Simulation summary

[PET-OMat-S (machine-learned potential)] hexagonal Ni3InSn2 (P6/mmm), +3% biaxial strain in the (0001) plane, other dimensions held: lowest optical phonon at the zone centre (negative if imaginary) = 68.81 cm⁻¹
[r²SCAN] tetragonal Li5Cu (P4/mmm), on the lattice of Ag5Cu: lowest optical phonon at the zone centre (negative if imaginary) = 83.79 cm⁻¹
[HSE06] PbGeSi6 (Cm): lowest optical phonon at the zone centre (negative if imaginary) = 55.63 cm⁻¹
[r²SCAN] orthorhombic MgY2Co2 (Immm), at 1.5 GPa: lowest optical phonon at the zone centre (negative if imaginary) = 123.6 cm⁻¹
[r²SCAN] tetragonal In2Ga2AlSb5 (I-4m2): lowest optical phonon at the zone centre (negative if imaginary) = 38.55 cm⁻¹
[HISS] SbRh3 (Pm-3m): lowest optical phonon at the zone centre (negative if imaginary) = 130.4 cm⁻¹
[PET-OMat-S (machine-learned potential)] tetragonal Zr4TiCu (P4/mmm): lowest optical phonon at the zone centre (negative if imaginary) = 70.36 cm⁻¹
[BEEF-vdW] tetragonal Sc2HfCu (P4/mmm), +1% uniaxial strain along [001], other dimensions held: lowest optical phonon at the zone centre (negative if imaginary) = 102.2 cm⁻¹